DFT results

AgAuSiSe3 in Cc, temperature: 600, bands: hse06, carriers: electrons, doping: 19
functional: AMSET without the carriers' screening of phonons (r²SCAN's bands fitted to HSE06's, with spin-orbit coupling)
S (AMSET, n_e = 10¹⁹ cm⁻³, T = 600 K): -390 μV K⁻¹
n-type PF_max at 600 K calculated with AMSET: 12.1 μW/(cm K²)
AMSET power factor at 600 K and optimal electron doping along the most favourable axis: 19.2 μW/(cm K²)
best-to-worst-axis S²σ ratio at 600 K from AMSET, at the electron concentration that maximizes the best-axis S²σ: 2.4
zT_max (n-type, 600 K, assumed κ_lat): 0.53

MgCd2ZnAs4 in P2_1, monoclinic, temperature: 600, bands: hse06, carriers: electrons, doping: 19
functional: AMSET without the carriers' screening of phonons (r²SCAN's bands fitted to HSE06's, with spin-orbit coupling)
S (AMSET, n_e = 10¹⁹ cm⁻³, T = 600 K): -339 μV K⁻¹
n-type PF_max at 600 K calculated with AMSET: 35.1 μW/(cm K²)
AMSET power factor at 600 K and optimal electron doping along the most favourable axis: 41.4 μW/(cm K²)
best-to-worst-axis S²σ ratio at 600 K from AMSET, at the electron concentration that maximizes the best-axis S²σ: 1.5
zT_max (n-type, 600 K, assumed κ_lat): 1.09

SnGeS2 in P2_1/m, monoclinic, temperature: 600, bands: hse06, carriers: electrons, doping: 19
functional: AMSET without the carriers' screening of phonons (r²SCAN's bands fitted to HSE06's, with spin-orbit coupling)
S (AMSET, n_e = 10¹⁹ cm⁻³, T = 600 K): -345 μV K⁻¹
n-type PF_max at 600 K calculated with AMSET: 16.6 μW/(cm K²)
AMSET power factor at 600 K and optimal electron doping along the most favourable axis: 27.0 μW/(cm K²)
best-to-worst-axis S²σ ratio at 600 K from AMSET, at the electron concentration that maximizes the best-axis S²σ: 1.9
zT_max (n-type, 600 K, assumed κ_lat): 0.59

Ga4SnTe9 in P4, tetragonal, temperature: 600, bands: hse06, carriers: electrons, doping: 19
functional: AMSET without the carriers' screening of phonons (r²SCAN's bands fitted to HSE06's, with spin-orbit coupling)
S (AMSET, n_e = 10¹⁹ cm⁻³, T = 600 K): -252 μV K⁻¹
n-type PF_max at 600 K calculated with AMSET: 11.5 μW/(cm K²)
AMSET power factor at 600 K and optimal electron doping along the most favourable axis: 16.9 μW/(cm K²)
best-to-worst-axis S²σ ratio at 600 K from AMSET, at the electron concentration that maximizes the best-axis S²σ: 2.0
zT_max (n-type, 600 K, assumed κ_lat): 0.49

KNaAl2Sb8 in Pmn2_1, orthorhombic, temperature: 600, carriers: electrons, doping: 19
functional: AMSET, without screening, in r²SCAN with spin-orbit coupling
S (AMSET, n_e = 10¹⁹ cm⁻³, T = 600 K): -327 μV K⁻¹

bismuth telluroiodide in R-3m, rhombohedral, temperature: 600, bands: hse06, carriers: electrons, doping: 19
functional: AMSET without the carriers' screening of phonons (r²SCAN's bands fitted to HSE06's, with spin-orbit coupling)
S (AMSET, n_e = 10¹⁹ cm⁻³, T = 600 K): -289 μV K⁻¹
n-type PF_max at 600 K calculated with AMSET: 5.4 μW/(cm K²)
AMSET power factor at 600 K and optimal electron doping along the most favourable axis: 8.1 μW/(cm K²)
best-to-worst-axis S²σ ratio at 600 K from AMSET, at the electron concentration that maximizes the best-axis S²σ: 941.9
zT_max (n-type, 600 K, assumed κ_lat): 0.26

ScSiSe3 in R-3, rhombohedral, temperature: 600, bands: hse06, carriers: electrons, doping: 19
functional: AMSET without the carriers' screening of phonons (r²SCAN's bands fitted to HSE06's, with spin-orbit coupling)
S (AMSET, n_e = 10¹⁹ cm⁻³, T = 600 K): -480 μV K⁻¹
n-type PF_max at 600 K calculated with AMSET: 14.4 μW/(cm K²)
AMSET power factor at 600 K and optimal electron doping along the most favourable axis: 21.5 μW/(cm K²)
best-to-worst-axis S²σ ratio at 600 K from AMSET, at the electron concentration that maximizes the best-axis S²σ: 706.1
zT_max (n-type, 600 K, assumed κ_lat): 0.60

CaPbSnSe3 in P3m1, trigonal, temperature: 600, bands: hse06, carriers: electrons, doping: 19
functional: AMSET without the carriers' screening of phonons (r²SCAN's bands fitted to HSE06's, with spin-orbit coupling)
S (AMSET, n_e = 10¹⁹ cm⁻³, T = 600 K): -204 μV K⁻¹
n-type PF_max at 600 K calculated with AMSET: 8.0 μW/(cm K²)
AMSET power factor at 600 K and optimal electron doping along the most favourable axis: 8.8 μW/(cm K²)
best-to-worst-axis S²σ ratio at 600 K from AMSET, at the electron concentration that maximizes the best-axis S²σ: 1.1
zT_max (n-type, 600 K, assumed κ_lat): 0.23

CsNa2Sn3Sb3 in P3m1, trigonal, temperature: 600, bands: hse06, carriers: electrons, doping: 19
functional: AMSET without the carriers' screening of phonons (r²SCAN's bands fitted to HSE06's, with spin-orbit coupling)
S (AMSET, n_e = 10¹⁹ cm⁻³, T = 600 K): -316 μV K⁻¹
n-type PF_max at 600 K calculated with AMSET: 36.6 μW/(cm K²)
AMSET power factor at 600 K and optimal electron doping along the most favourable axis: 46.6 μW/(cm K²)
best-to-worst-axis S²σ ratio at 600 K from AMSET, at the electron concentration that maximizes the best-axis S²σ: 2.9
zT_max (n-type, 600 K, assumed κ_lat): 1.20

K2AuP in Cmcm, orthorhombic, temperature: 600, bands: hse06, carriers: electrons, doping: 19
functional: AMSET without the carriers' screening of phonons (r²SCAN's bands fitted to HSE06's, with spin-orbit coupling)
S (AMSET, n_e = 10¹⁹ cm⁻³, T = 600 K): -288 μV K⁻¹
n-type PF_max at 600 K calculated with AMSET: 3.8 μW/(cm K²)
AMSET power factor at 600 K and optimal electron doping along the most favourable axis: 9.6 μW/(cm K²)
best-to-worst-axis S²σ ratio at 600 K from AMSET, at the electron concentration that maximizes the best-axis S²σ: 14.7
zT_max (n-type, 600 K, assumed κ_lat): 0.19

PbCuScTe3 in Cmcm, temperature: 600, bands: hse06, carriers: electrons, doping: 19
functional: AMSET without the carriers' screening of phonons (r²SCAN's bands fitted to HSE06's, with spin-orbit coupling)
S (AMSET, n_e = 10¹⁹ cm⁻³, T = 600 K): -318 μV K⁻¹
n-type PF_max at 600 K calculated with AMSET: 8.8 μW/(cm K²)
AMSET power factor at 600 K and optimal electron doping along the most favourable axis: 13.6 μW/(cm K²)
best-to-worst-axis S²σ ratio at 600 K from AMSET, at the electron concentration that maximizes the best-axis S²σ: 3.7
zT_max (n-type, 600 K, assumed κ_lat): 0.40

HgSe3 in C2, temperature: 600, bands: hse06, carriers: electrons, doping: 19
functional: AMSET without the carriers' screening of phonons (r²SCAN's bands fitted to HSE06's, with spin-orbit coupling)
S (AMSET, n_e = 10¹⁹ cm⁻³, T = 600 K): -459 μV K⁻¹
n-type PF_max at 600 K calculated with AMSET: 12.9 μW/(cm K²)
AMSET power factor at 600 K and optimal electron doping along the most favourable axis: 23.4 μW/(cm K²)
best-to-worst-axis S²σ ratio at 600 K from AMSET, at the electron concentration that maximizes the best-axis S²σ: 3.4
zT_max (n-type, 600 K, assumed κ_lat): 0.46

MgCd2ZnSb4 in P2_1, monoclinic, temperature: 600, bands: hse06, carriers: electrons, doping: 19
functional: AMSET without the carriers' screening of phonons (r²SCAN's bands fitted to HSE06's, with spin-orbit coupling)
S (AMSET, n_e = 10¹⁹ cm⁻³, T = 600 K): -353 μV K⁻¹
n-type PF_max at 600 K calculated with AMSET: 59.3 μW/(cm K²)
AMSET power factor at 600 K and optimal electron doping along the most favourable axis: 70.5 μW/(cm K²)
best-to-worst-axis S²σ ratio at 600 K from AMSET, at the electron concentration that maximizes the best-axis S²σ: 1.6
zT_max (n-type, 600 K, assumed κ_lat): 1.70

Hg2GeTe4 in I-4, tetragonal, temperature: 600, bands: hse06, carriers: electrons, doping: 19
functional: AMSET without the carriers' screening of phonons (r²SCAN's bands fitted to HSE06's, with spin-orbit coupling)
S (AMSET, n_e = 10¹⁹ cm⁻³, T = 600 K): -176 μV K⁻¹
n-type PF_max at 600 K calculated with AMSET: 13.7 μW/(cm K²)
AMSET power factor at 600 K and optimal electron doping along the most favourable axis: 14.3 μW/(cm K²)
best-to-worst-axis S²σ ratio at 600 K from AMSET, at the electron concentration that maximizes the best-axis S²σ: 1.1
zT_max (n-type, 600 K, assumed κ_lat): 0.38